compound & space group & system & method & remark & result \\
\hline
orthorhombic TiO(SO$_{4}$)·H$_{2}$O & #19 & - & GW (G₀W₀@r2SCAN) & - & computed electronic band gap 4.9 eV \\
monoclinic Zr$_{2}$Cu$_{2}$GeSi & #11 & - & r²SCAN & - & E$_{form}$ -0.7 eV/atom \\
TaI2Cl2 & Immm & - & r2SCAN+rVV10 & - & total magnetic moment per atom 0.0 μ_B/atom \\
rhombohedral silicon hexaboride & #166 & - & r²SCAN & - & K$_{0}$ 148 GPa \\
monoclinic KPdVO$_{4}$ & #12 & - & r2SCAN+rVV10 & - & K$_{0}$ 33 GPa \\
chalcopyrite BeGeP$_{2}$ & - & - & evGW0 from r2SCAN & - & lowest direct quasiparticle bandgap at the evGW₀ level 2.17 eV \\
CuReO4 & P-3 & - & r2SCAN+U+rVV10 & - & energy of exfoliation 20.7 meV/Å^2; exfoliation energy per unit area without the van der Waals term 1.9 meV/Å^2 \\
NbW2B & Cmcm & (010) surface & GGA-PBEsol & - & E$_{surf}$ 3.6 J m⁻² \\
tetragonal Lu$_{2}$Hf$_{2}$ZrC$_{2}$N$_{3}$ & #139 & - & r²SCAN & - & total magnetic moment per atom 0.0 μ_B/atom \\
orthorhombic lithium gallium oxide & #62 & - & a fit to the RPA's screening (on r2SCAN's bands) & - & screening parameter 1.38 Å⁻¹ \\
monoclinic PbBiVO$_{5}$ & #12 & - & HSE & - & computed electronic band gap 3.7 eV \\
orthorhombic VIr$_{4}$Be$_{3}$ & #59 & (212) surface & r²SCAN & - & E$_{surf}$ 2.8 J m⁻² \\
rhombohedral NiPt$_{2}$Ag$_{2}$ & #166 & - & r2SCAN+rVV10 & - & E$_{form}$ -0.1 eV/atom \\
orthorhombic Cs$_{2}$ZnSnS$_{4}$ & #70 & - & r2SCAN+rVV10 & - & shear elastic modulus 8 GPa; Young modulus 21 GPa \\
tetragonal YTiGe & #129 & - & GGA-PBEsol & - & E$_{form}$ -0.8 eV/atom \\
monoclinic Li$_{7}$AlNb$_{2}$O$_{10}$ & #13 & (010) surface & r²SCAN & - & IP 6.2 eV \\
monoclinic AgAl$_{4}$O$_{7}$ & #12 & - & HSE & - & computed electronic band gap 1.3 eV \\
T2-MgAl$_{2}$C$_{2}$ & #164 & B-for-C substitution & the study of a defect (r2SCAN+rVV10, against HSE06's band edges) & - & defect formation energy at mid-gap under the most favorable growth conditions 1.08 eV \\
monoclinic Cu$_{3}$O$_{2}$(BO$_{3}$) & #14 & - & r2SCAN+U+rVV10 & - & maximum local magnetic moment 0.67 μB; saturation magnetization 0.00 T; magnetic energy difference ΔE = E$_{other}$ − E$_{FM}$ (lowest-energy other order) -9 meV per magnetic atom \\
Mg7HfSn7GeF48 & P1 & - & r²SCAN & - & hole self-trapping energy 1.72 eV; single-particle level of the hole polaron measured from the VBM 3.27 eV \\
rhombohedral Ga$_{2}$Ti$_{3}$O$_{8}$ & #166 & - & r²SCAN & the magnetic order is undecided & total magnetic moment per atom 0.1 μ_B/atom \\
cubic Tl$_{3}$SbTe$_{3}$ & #198 & - & r2SCAN+rVV10 & - & surface energy weighted by Wulff facet area fractions 0.32 J m⁻²; Wulff area fraction of the main facet family 40 %; flatness of the equilibrium crystal shape 1; elongation of the Wulff polyhedron 1; sphericity of the Wulff shape 0.95; 5 nm particle formation energy -0.191 eV/atom \\
monoclinic CsSc$_{3}$Te$_{5}$ & #12 & - & r2SCAN+rVV10 & - & E$_{form}$ -1.5 eV/atom \\
K2ZnSi4 & P-4m2 & (100) surface, another cut & r²SCAN & may be polar & E$_{surf}$ 0.3 J m⁻² \\